First-principles data

## EtSH adsorbed on AlN(0001), with three F for every four top Al atoms, molecular adsorption, coverage 1.00 nm⁻²
r2SCAN+rVV10 results
remark: the slab has an unscreened polarization field; a bond of the surface opens
d_min(S_ads-Al_surf): 2.39 Å
shortest H-bond distance r(H···F), adsorbate S-H donor: 1.85 Å
largest S-C bond length change upon adsorption: 0.022 Å
largest C-H bond length change upon adsorption: 0.015 Å
largest S-H bond length change upon adsorption: 0.014 Å